First-principles data

According to SOGGA11, At4CdZn in P2/m, No. 10 (remark: doubtful: it includes the strain energy of another functional's geometry) has an energy of mixing from CdAt2 and ZnAt2 in the P-3m1 structure of 8.764 meV/atom.